Calculated properties

At the r2SCAN meta-GGA level, YTiNb (Pm, #6) shows a density ρ of 5.66 g/cc, a decomposition energy (negative if stable) of 65 meV/atom, an atomization energy per atom of 5.01 eV/atom and a DOS at EF of 1.17 per eV per atom.

At the r2SCAN+rVV10 level, Ag₂MgSnTe₄ (I4̄2m, #121) shows a density ρ of 5.46 g/cc, a decomposition energy (negative if stable) of 42 meV/atom and an atomization energy per atom of 3.04 eV/atom.

At the r2SCAN meta-GGA level, BaNiAlSi₂ (P4/nmm, #129) shows a density ρ of 4.57 g/cc, a decomposition energy (negative if stable) of 154 meV/atom, an atomization energy per atom of 4.32 eV/atom and a DOS at EF of 0.30 per eV per atom.

According to r2SCAN+rVV10, AlSnN (P3m1, #156) has a density ρ of 5.59 g/cc, a decomposition energy (negative if stable) of 156 meV/atom, an atomization energy per atom of 4.97 eV/atom and a DOS at EF of 0.20 per eV per atom.

At the r2SCAN meta-GGA level, CuMgMo₂N₃ (Pc, #7) shows a density ρ of 7.45 g/cc, a decomposition energy (negative if stable) of 48 meV/atom, an atomization energy per atom of 5.18 eV/atom and a DOS at EF of 0.16 per eV per atom.

According to r2SCAN+rVV10, Cr₂RuS₅ (C2/c, #15) has a density ρ of 4.72 g/cc, a decomposition energy (negative if stable) of 120 meV/atom, an atomization energy per atom of 4.52 eV/atom and a DOS at EF of 0.03 per eV per atom.

According to r2SCAN+rVV10, FeNb4Te4 (Ibam) has a density ρ of 6.63 g/cc, a decomposition energy (negative if stable) of -5 meV/atom, an atomization energy per atom of 5.13 eV/atom and a DOS at EF of 0.46 per eV per atom.

According to r2SCAN+rVV10, NiAs-type CoS (P63/mmc) has a density ρ of 5.85 g/cc, a decomposition energy (negative if stable) of 93 meV/atom, an atomization energy per atom of 4.43 eV/atom and a DOS at EF of 0.51 per eV per atom. In the lab, CoS (P63/mmc) shows a density of 5.95 g/cm³ and a cohesive energy of 805 kJ/mol (heats of formation).

At the r2SCAN+D4 level, Sb₂Po₂Se (Pnma, #62) shows a density ρ of 7.15 g/cc and a decomposition energy (negative if stable) of 59 meV/atom.

At the r2SCAN meta-GGA level, CsPtAg (P4₂/mmc, #131) shows a density ρ of 6.07 g/cc, a decomposition energy (negative if stable) of 689 meV/atom, an atomization energy per atom of 2.53 eV/atom and a DOS at EF of 0.93 per eV per atom.

According to r2SCAN meta-GGA, Sr3SnO4 (Cm) has a density ρ of 5.39 g/cc, a decomposition energy (negative if stable) of 76 meV/atom and an atomization energy per atom of 5.07 eV/atom.

At the r2SCAN+U level, rutile-type ZrO₂ shows a density ρ of 5.30 g/cc. In experiments on ZrO2 (baddeleyite, P21/c), the density is 5.69 g/cm³ (specific gravity of pigment).

According to r2SCAN+rVV10, YZn₃GaBi₄ (P3̄, #147) has a density ρ of 8.54 g/cc, a decomposition energy (negative if stable) of 58 meV/atom, an atomization energy per atom of 2.74 eV/atom and a DOS at EF of 0.19 per eV per atom.

At the r2SCAN meta-GGA level, Cr₅ZnN₂ (C2/m, #12) shows a density ρ of 6.18 g/cc, a decomposition energy (negative if stable) of 104 meV/atom, an atomization energy per atom of 3.91 eV/atom and a DOS at EF of 0.33 per eV per atom.

According to r2SCAN+rVV10, Ag₄Se (P1̄, #2) has a density ρ of 8.47 g/cc, a decomposition energy (negative if stable) of 85 meV/atom, an atomization energy per atom of 3.07 eV/atom and a DOS at EF of 0.26 per eV per atom.

According to r2SCAN meta-GGA, tetragonal spinel MnV₂O₄ (I4₁/amd, #141) has a density ρ of 4.82 g/cc, a decomposition energy (negative if stable) of -44 meV/atom and an atomization energy per atom of 5.90 eV/atom. As measured, MnV2O4 (cubic spinel, Fd-3m) has a density of 4.76 g/cm³ (pycnometry).

At the r2SCAN+rVV10 level, Ni(SCN)₂ (C2/m, #12) shows a density ρ of 2.66 g/cc, a decomposition energy (negative if stable) of 313 meV/atom and an atomization energy per atom of 5.05 eV/atom.

According to r2SCAN+U, ScRhTiO₆ (P312, #149) has a density ρ of 4.86 g/cc and a decomposition energy (negative if stable) of 102 meV/atom.

At the r2SCAN+rVV10 level, NiAgZnBi₂ (P1, #1) shows a density ρ of 9.88 g/cc, a decomposition energy (negative if stable) of 75 meV/atom, an atomization energy per atom of 3.00 eV/atom and a DOS at EF of 0.38 per eV per atom.

According to r2SCAN meta-GGA, Sr₂Cu₃Co₂N₃ (P4mm, #99) has a density ρ of 5.50 g/cc, a decomposition energy (negative if stable) of 89 meV/atom and an atomization energy per atom of 4.19 eV/atom.

According to r2SCAN meta-GGA, Na9Ni7Al12O36 (Amm2) has a density ρ of 3.80 g/cc, a decomposition energy (negative if stable) of 64 meV/atom and an atomization energy per atom of 5.17 eV/atom.

According to r2SCAN meta-GGA, Cr₃Ni₃Pd (P4/mmm, #123) has a density ρ of 8.40 g/cc, a decomposition energy (negative if stable) of 46 meV/atom, an atomization energy per atom of 4.07 eV/atom and a DOS at EF of 0.97 per eV per atom.

According to r2SCAN+rVV10, ZnRh₂SnO₆ (C2/m, #12) has a density ρ of 7.09 g/cc, a decomposition energy (negative if stable) of 47 meV/atom and an atomization energy per atom of 4.75 eV/atom.

At the r2SCAN meta-GGA level, NbAuSn₂ (Pmma, #51) shows a density ρ of 9.60 g/cc, a decomposition energy (negative if stable) of 228 meV/atom, an atomization energy per atom of 4.02 eV/atom and a DOS at EF of 0.53 per eV per atom.

According to r2SCAN+rVV10, CuSe (P4/nmm) has a density ρ of 6.28 g/cc, an atomization energy per atom of 3.54 eV/atom and a DOS at EF of 0.677 per eV per atom. In the lab, CuSe (P63/mmc) shows a cohesive energy of 603 kJ/mol (heats of formation). In the lab, CuSe (klockmannite, P63/mmc) shows a density of 6.122 g/cm³ (298 K, X-ray density).

At the r2SCAN meta-GGA level, V5FeNi2 (P-4m2) shows a density ρ of 7.24 g/cc, a decomposition energy (negative if stable) of 42 meV/atom, an atomization energy per atom of 4.79 eV/atom and a DOS at EF of 1.11 per eV per atom.

According to r2SCAN+rVV10, Ti₅Te₆ (P3̄1c, #163) (without spin polarization) has a density ρ of 6.53 g/cc, an atomization energy per atom of 4.39 eV/atom and a DOS at EF of 0.825 per eV per atom.

According to r2SCAN+rVV10, PdOsS₃ (Pna2₁, #33) has a density ρ of 8.10 g/cc, a decomposition energy (negative if stable) of 220 meV/atom, an atomization energy per atom of 4.74 eV/atom and a DOS at EF of 0.27 per eV per atom.

According to r2SCAN meta-GGA, Ru₂HfGe (Fm3̄m, #225) has a density ρ of 12.54 g/cc, a decomposition energy (negative if stable) of -83 meV/atom, an atomization energy per atom of 6.40 eV/atom and a DOS at EF of 0.01 per eV per atom.

According to r2SCAN+U, BaMgVF₆ (C2/c, #15) has a density ρ of 4.46 g/cc and a decomposition energy (negative if stable) of 13 meV/atom.

According to r2SCAN meta-GGA, HfTiMoAu (P4/nmm, #129) has a density ρ of 12.28 g/cc, a decomposition energy (negative if stable) of 15 meV/atom, an atomization energy per atom of 5.39 eV/atom and a DOS at EF of 0.73 per eV per atom.

According to r2SCAN meta-GGA, BaMgWO5 (P-1) has a density ρ of 5.67 g/cc and an atomization energy per atom of 6.08 eV/atom.